DFT results

| Crystal | Space group | Case | Theory | Remark | Result |
|---|---|---|---|---|---|
| IrSbTe | P213 | - | r²SCAN | - | net magnetic moment μ 0.00 Bohr magnetons per atom |
| L12 Pd3Au | Pm-3m | (111) surface, slab: large | RPBE | - | adsorption energy of atomic oxygen at the GGA-RPBE level 1.46 eV |
| AcPt3 | Pm-3m | - | r²SCAN | - | volume per atom 19.9 Å^3/atom |
| In₄Sb₃As (331) | P4̄3m | - | r²SCAN+rVV10 | - | surface energy per unit area 0.67 J/m^2 |
| triclinic NiV₂O₆ | - | - | r²SCAN+U+rVV10 | the magnetic order is undecided | net magnetic moment μ 0.22 Bohr magnetons per atom |
| Ba₂CdTeO₆ | Fm3̄m | - | r²SCAN+rVV10 | - | crystal density 7.00 g/cm^3; energy above the convex hull of competing phases -77 meV per atom; cohesive energy 4.79 eV atom⁻¹ |
| Dy2MnIr3 | P63/mmc | - | r²SCAN | - | average energy of a set of vacancies 1.91 eV |
| Ag₂ZnSiS₄ | Pc | - | r²SCAN | - | energy separation to the next conduction band at the CBM 1.11 eV; smallest energy separation to the next band among states near the valence band maximum 0.19 eV; hole effective mass in the lightest direction 0.93 m_0; hole effective mass in the heaviest direction 1.64 m_0; absolute VBM offset between spin channels 0.00 eV; energy separation to the next band at the valence band maximum 0.31 eV |
| Ca₂ScTaO₆ | P2₁/c | - | r²SCAN | - | shear modulus 98 GPa; Young's modulus 247 GPa |
| CuZn4Sn3P16O48 | P1 | - | r²SCAN | - | shear modulus 20 GPa; Young's modulus 50 GPa |
| Ga₂AlN₃ | Cmc2₁ | - | r²SCAN | - | formation enthalpy -0.97 eV atom⁻¹ |
| RbTa(PO₄)₂ | C2/m | - | r²SCAN+rVV10 | - | bulk modulus 37 GPa |
| Fe₃Co₄ | I4/mmm | - | r²SCAN | - | volume per atom 11.3 Å^3/atom |
| PtSnSb | P2/m | - | r²SCAN | - | net magnetic moment μ 0.00 Bohr magnetons per atom |
| Mo3Mn3B4 | Amm2 | - | r²SCAN | the magnetic order is undecided | net magnetic moment μ 0.00 Bohr magnetons per atom |
| CoSbS | P2₁3 | - | r²SCAN+rVV10 | - | shear modulus 96 GPa; Young's modulus 229 GPa |
| Cu₂GeTeS₂ | Cc | - | the study of doping limits (r²SCAN, against HSE06's band edges) | - | E_pin(p-type) − E_VBM -0.40 eV; n-type Fermi-level pinning position below the conduction band edge -0.04 eV; higher of the two doping limits, each measured into the gap from its band edge -0.04 eV |
| Ti₃GeO₈ | C222 | iron replacing germanium (Fe(Ge)) | the study of a defect (r²SCAN, against HSE06's band edges) | - | defect formation energy (DFE) with E_F at the center of the band gap, under defect-favoring growth conditions 0.68 eV |
| SrPd2Zn3 | P6/mmm | (11-21) surface | r²SCAN | - | r2SCAN E_ads(H₂S, molecular) -0.56 eV |
| CrB-type ZrAl | Cmcm | (041) surface | r²SCAN | - | surface energy per unit area 1.95 J/m^2 |
| BaCuSiTe₃ | Pc | - | r²SCAN | - | volume per atom 32.1 Å^3/atom |
| Nb₃VS₆ | P6₃22 | - | r²SCAN+rVV10 | - | formation energy E_f of the most favorable swap defect between two different elements 1.64 eV |
| BaIn2Te2Se2 | F222 | - | r²SCAN+rVV10 | - | bulk modulus 27 GPa |
| Y₃IrO | Cmcm | carbon interstitial defect (Cᵢ) | r²SCAN | - | partial atomic volume of a single added C atom 8.1 Å^3; change in total magnetic moment of the cell on adding one C atom 0.00 μB |